With DFT-r2SCAN, we obtain for Ag at the Σ19 (331)[1-10] symmetric tilt grain boundary in fcc Cu (most stable site, one solute atom per 1.11 nm²) a shortest Ag-Cu distance from the solute of 2.46 Å, a Bader charge of the Ag solute of -0.10 e and a Voronoi volume of the Ag solute of 13.9 Å³.